| Formula | Symmetry | System | Method | Remark | Result |
|---|---|---|---|---|---|
| A15 SnV$_{3}$ | Pm$\bar{3}$n, #223 | under biaxial strain of +0.5% in the (001) plane | CHGNet 0.3.0 (machine-learned potential) | - | E$_{strain}$ 0.334 meV per atom; mean biaxial stress (tension positive) 0.745 GPa |
| monoclinic Si$_{3}$C$_{2}$ | Cm, #8 | (001) in-plane biaxial strain of +1.6%, no out-of-plane cell relaxation | PET-OMAD-S (machine-learned potential) | - | E$_{strain}$ 6.245 meV per atom; mean biaxial stress (tension positive) 5.142 GPa |
| trigonal Al$_{2}$NP | P3m1, #156 | under biaxial strain of -0.8% in the (11$\bar{2}$0) plane | GAM | - | E$_{strain}$ 1.560 meV per atom; mean biaxial stress (tension positive) -1.940 GPa |
| orthorhombic ordered Ta$_{0.5}$Nb$_{0.5}$Mo$_{4}$ | Cmmm, #65 | under biaxial strain of +1% in the (001) plane | MACE-MPA-0 (machine-learned potential) | - | E$_{strain}$ 4.033 meV per atom; mean biaxial stress (tension positive) 3.939 GPa |
| orthorhombic AgTiB | Cmcm, #63 | under biaxial strain of -2.4% in the (100) plane | r²SCAN | doubtful | E$_{strain}$ 12.47 meV per atom |
| orthorhombic MoTi$_{3}$Si$_{2}$ | Fmm2, #42 | ε = +2% along [010], all other strain components zero | MACE-MPA-0 (machine-learned potential) | - | E$_{strain}$ 5.467 meV per atom; stress along the uniaxial loading direction (positive for tension) 5.723 GPa |
| NiAs-type CuSn | - | under biaxial strain of +2.4% in the (10$\bar{1}$0) plane | HSE03 | - | E$_{strain}$ 8.185 meV per atom; mean biaxial stress (tension positive) 2.581 GPa |
| monoclinic Pb$_{2}$Tl$_{2}$S$_{3}$ | C2/m, #12 | (001) in-plane biaxial strain of +2%, no out-of-plane cell relaxation | BEEF-vdW | - | E$_{strain}$ 4.621 meV per atom; mean biaxial stress (tension positive) 1.157 GPa |
| In4N2PAs | I-4 | +3% biaxial strain in the (001) plane, other dimensions held | r²SCAN | - | E$_{strain}$ 21.85 meV per atom; mean biaxial stress (tension positive) 5.313 GPa |
| tetragonal GaCu$_{2}$Rh | P4/mmm, #123 | +3% uniaxial strain parallel to [110] | SevenNet-0 (machine-learned potential) | - | E$_{strain}$ 4.354 meV per atom; stress along the uniaxial loading direction (positive for tension) 3.362 GPa |
| CdZnSe2 | P-4m2 | +2% biaxial strain in the (001) plane | r²SCAN | - | E$_{strain}$ 3.177 meV per atom; mean biaxial stress (tension positive) 1.110 GPa |
| monoclinic ordered In$_{0.5}$Ga$_{0.25}$Al$_{0.25}$Se | C2, #5 | under biaxial strain of +4.5% in the (001) plane | LDA | - | E$_{strain}$ 15.10 meV per atom; mean biaxial stress (tension positive) 1.715 GPa |
| chalcopyrite InCuTe$_{2}$ | - | under biaxial strain of -1.5% in the (110) plane | PBEsol+D3 | - | E$_{strain}$ 3.926 meV per atom; mean biaxial stress (tension positive) -1.420 GPa |
| monoclinic InRb$_{2}$CsBr$_{4}$ | P2/m, #10 | +3.6% uniaxial strain parallel to [010] | PBEsol | - | E$_{strain}$ 1.833 meV per atom; stress along the uniaxial loading direction (positive for tension) 0.417 GPa |
| rhombohedral Mg$_{7}$S$_{2}$Se$_{3}$Te$_{2}$ | R3m, #160 | under biaxial strain of +1% in the (0001) plane | PBEsol | - | E$_{strain}$ 1.320 meV per atom; mean biaxial stress (tension positive) 0.778 GPa |
| rhombohedral ordered Ga$_{0.25}$Al$_{0.75}$As$_{0.25}$Sb$_{0.75}$ | R3m, #160 | +3% uniaxial strain parallel to [1$\bar{1}$00] | PET-OMat-S+D3(BJ) (machine-learned potential) | - | E$_{strain}$ 6.095 meV per atom; stress along the uniaxial loading direction (positive for tension) 2.382 GPa |